PBEsol gives Co₄WNb₅ (space group P4/mmm) (remark: without LO-TO splitting) a highest-frequency Γ mode without LO–TO splitting of 256 cm⁻¹.
PET-OMAD-S (machine-learned potential) gives Zn₅Hg₂S₇ (space group R3m) (remark: without LO-TO splitting) a highest-frequency Γ mode without LO–TO splitting of 336 cm⁻¹.
PBEsol gives La4In5Te13 (space group Pbam) (remark: without LO-TO splitting) a highest-frequency Γ mode without LO–TO splitting of 182 cm⁻¹.
MACE-MPA-0+D3(BJ) (machine-learned potential) predicts that ZnSn₂Mg₃O₆ (space group P4mm) (remark: without LO-TO splitting) has a highest-frequency Γ mode without LO–TO splitting of 652 cm⁻¹.
MACE-MPA-0 (machine-learned potential) gives BaLaPt4 (space group F-43m) (remark: without LO-TO splitting) a highest-frequency Γ mode without LO–TO splitting of 176 cm⁻¹.
PBEsol gives InLaSeTe (space group R3m) (remark: without LO-TO splitting) a highest-frequency Γ mode without LO–TO splitting of 148 cm⁻¹.
PBEsol gives KLiWO4 (space group I-4) (remark: without LO-TO splitting) a highest-frequency Γ mode without LO–TO splitting of 934 cm⁻¹.
PBEsol predicts that Cu₂Au₂La (space group I4/mmm) (remark: without LO-TO splitting) has a highest-frequency Γ mode without LO–TO splitting of 178 cm⁻¹.
MACE-MPA-0 (machine-learned potential) predicts that BaPbTa2O6 (space group P4/mmm) (remark: without LO-TO splitting) has a highest-frequency Γ mode without LO–TO splitting of 498 cm⁻¹.
SevenNet-0 (machine-learned potential) gives LiNa₃O₄ (space group Amm2) (remark: without LO-TO splitting) a highest-frequency Γ mode without LO–TO splitting of 878 cm⁻¹.
r2SCAN predicts that La6As2P3Te (space group C2/m) (remark: without LO-TO splitting) has a highest-frequency Γ mode without LO–TO splitting of 259 cm⁻¹.
HSE06 predicts that CsCl-type NpSe (remark: doubtful; without LO-TO splitting) has a highest-frequency Γ mode without LO–TO splitting of 132 cm⁻¹.
PBEsol gives AuNiZrSi₂ (space group I4̄m2) (remark: without LO-TO splitting) a highest-frequency Γ mode without LO–TO splitting of 536 cm⁻¹.
PBEsol predicts that ZnCu₂Ca₂ (space group Immm) (remark: without LO-TO splitting) has a highest-frequency Γ mode without LO–TO splitting of 208 cm⁻¹.
PBEsol predicts that Ag2CuRu2 (space group I4/mmm) (remark: without LO-TO splitting) has a highest-frequency Γ mode without LO–TO splitting of 276 cm⁻¹.
MACE-MPA-0 (machine-learned potential) gives Sn₃Ge₇Pb₆ (space group R3m) (remark: without LO-TO splitting) a highest-frequency Γ mode without LO–TO splitting of 212 cm⁻¹.
rVV10 gives CClSb (space group I4mm) (remark: without LO-TO splitting) a highest-frequency Γ mode without LO–TO splitting of 1143 cm⁻¹.
PET-OMAD-S (machine-learned potential) gives Al₇PBi₂Sb₄ (space group R3m) (remark: without LO-TO splitting) a highest-frequency Γ mode without LO–TO splitting of 412 cm⁻¹.
PET-OMAD-S (machine-learned potential) gives NbHf₄N₄ (space group I4/m) (remark: without LO-TO splitting) a highest-frequency Γ mode without LO–TO splitting of 589 cm⁻¹.
PET-OMAD-S+D3(BJ) (machine-learned potential) predicts that AlInSc₂N₄ (space group Cm) (remark: without LO-TO splitting) has a highest-frequency Γ mode without LO–TO splitting of 655 cm⁻¹.
MACE-MPA-0 (machine-learned potential) predicts that Sn₂Zn₂P₃Sb (space group C2) (remark: without LO-TO splitting) has a highest-frequency Γ mode without LO–TO splitting of 313 cm⁻¹.
HSE06+D3 predicts that C22F14 (space group C2/m) (at 8 GPa) (remark: without LO-TO splitting) has a highest-frequency Γ mode without LO–TO splitting of 2402 cm⁻¹.
MACE-MPA-0 (machine-learned potential) predicts that Bi₂FeNb₆ (space group P6̄2m) (remark: without LO-TO splitting) has a highest-frequency Γ mode without LO–TO splitting of 195 cm⁻¹.
MACE-MPA-0 (machine-learned potential) gives CrZrAs (space group Pnma) (remark: without LO-TO splitting) a highest-frequency Γ mode without LO–TO splitting of 265 cm⁻¹.